With HSE, we obtain for interstitial N in monoclinic ZrO2 (P21/c) (charge 0, spin 1/2, about C1 symmetry, nucleus: O with 3 Zr at 2.05 to 2.17 Å, 2.52 Å from the atom with the most spin) (remark: this charge is never the stable one) a site-projected net spin of p character (PAW sphere) of 0.040 electrons.
Calculations on an O atom (bonded to 4 In; 2.78 Å from the defect) at an O vacancy (charge 0; the missing O was bonded to 4 In; nearest metals In at 1.9 Å, In at 2.2 Å, In at 2.6 Å, In at 2.7 Å and Zn at 3.2 Å) in amorphous In-Ga-Zn oxide (In:Ga:Zn = 2:1:1) with HSE06 on r2SCAN geometries (remark: such values missed their lab check; a learned potential made the glass) yield a nuclear quadrupole coupling constant C_Q of ¹⁷O of -2.02 MHz.
Calculations on the gas-phase reaction AlH2(NiPr2) → AlH + HNiPr2 with r2SCAN-D4//PBE0-D3(BJ) (remark: not checked against measurements) yield an enthalpy change of the reaction at 298 K of 222.2 kJ/mol.
With r2SCAN+rVV10, we obtain for an individual platinum atom adsorbed on Si(111) whose outermost atoms are each terminated by one hydrogen atom (remark: this method missed its lab check on metal adatoms; it lies within the top layers, so is no ordinary adatom) an adatom binding energy relative to the free atom (negative = bound) of -4.919 eV.
With r2SCAN+rVV10, we obtain for a 2-atom Ir cluster on Pt(111) (lowest flat-lying form) (remark: the program warned about an electronic state) a d_min(Ir-Ir) in the cluster of 2.37 Å, a distance to the nearest surface Pt atom of 2.49 Å, a Σq_Bader over the cluster atoms of 0.18 e, a cluster net spin magnetic moment from Hirshfeld analysis of 2.0 Bohr magnetons and an adhesion energy relative to the free cluster frozen in its supported geometry (positive = bound) of 7.27 eV.
With rev-vdW-DF2 on r2SCAN+rVV10 geometries, we obtain for isolated Pt atom on a suspended pristine 1T-PtSe2 monolayer (remark: not checked against measurements) an energy barrier for passing through the monolayer from the landing site of 1.46 eV.
Calculations on a surface Ti atom (bonded to 5 N, and to O of the adsorbate; 0.1 Å above the adsorbate-free surface's top heavy atom; one of 2 alike) beside intact adsorbed O3 on clean (100) surface of TiN (coverage 0.86 per nm²) with r2SCAN ΔSCF on r2SCAN+rVV10 geometries (remark: its lab check passed, but had no case like this; its calibration, in a metal, may not carry over; at best metastable, as a reacted form is lower) yield a BE(Ti 2p3/2) relative to the Fermi edge with single-line experimental calibration of 455.24 eV.
Calculations on a Ge dangling bond (backed by two Ge and one O) with added F near the interface of Al2O3 on Ge(001) (0.2 Å into the Ge from interface 2, the lower (001) face of Ge against Al2O3) with HSE (remark: one site in one model; the site was built around H, so may be tight; a lower structure may be missing; not checked against measurements) yield a fluorine binding energy at εF = ε_VBM(Ge), taking interstitial F at a depth of 7.1 Å in Ge as the reference (positive when binding is favourable) of 1.41 eV, an energy required to move the bound F to an interstitial site 7.1 Å into the Ge when the Fermi level lies at mid-gap of Ge of 1.36 eV and a binding energy relative to interstitial F at a depth of 7.1 Å in the Ge (positive if bound) with the Fermi level at the Ge conduction band minimum of 0.69 eV.